Computed values

According to r2SCAN-D4/SMD//B3LYP-D4, the aqueous cleavage of the Si-O bond of Si(OSiH3)3-OH (a cluster model of SiO2) by water (helped by H3PO4) (3 further explicit waters, etchant at 1 mol/L, an alternative to the lowest path found, associative path) (remark: this method missed its lab check) has a free energy of activation ΔG$_{act}$ (25 °C, max. rise from reactants or any prior minimum) of 67.1 kJ mol⁻¹. At the ωB97M-V/C-PCM//B3LYP-D4 level, the aqueous cleavage of the Si-F bond of Si(OSiH3)2(OH)-F (a cluster model of fluorinated SiO2) by water (helped by HF) (3 further explicit waters, etchant at 1 mol/L, associative path) (remark: this method missed its lab check) shows a free energy of activation ΔG$_{act}$ (25 °C, max. rise from reactants or any prior minimum) of 87.9 kJ mol⁻¹ and a log10 of the reaction rate per bond in 1/s from the Eyring equation at 25 °C with 1 M etchant of -2.6. At the LC-ωPBE-D3(BJ)/SMD//B3LYP-D4 level, silicon–chlorine bond scission in Si(OH)$_{3}$-Cl on reaction with HF$_{2}$⁻ under aqueous conditions (microsolvated by 3 extra waters, 1 mol/L etchant, associative route) (remark: this method missed its lab check) shows a free energy of activation ΔG$_{act}$ (25 °C, max. rise from reactants or any prior minimum) of 38.2 kJ mol⁻¹ and a log10 of the reaction rate per bond in 1/s from the Eyring equation at 25 °C with 1 M etchant of 6.1. According to ωB97M-V/C-PCM//B3LYP-D4, the cleavage of the In–N bond by H$_{3}$PO$_{4}$ in water for the In(OH)$_{2}$(H$_{2}$O)-NH$_{2}$ cluster model of InN (explicit solvation by 3 further H2O, 1 mol dm⁻³ etchant, mechanism in which the metal first coordinates the new ligand) (remark: this method missed its lab check; the metal has fewer neighbors than in many solids, so may react far more easily than its film; the metal may hold too few waters; ωB97M-V's barriers on metals are below measured ones) has a free energy of activation ΔG$_{act}$ (25 °C, max. rise from reactants or any prior minimum) of 66.9 kJ mol⁻¹ and a log10 of the reaction rate per bond in 1/s from the Eyring equation at 25 °C with 1 M etchant of 1.1.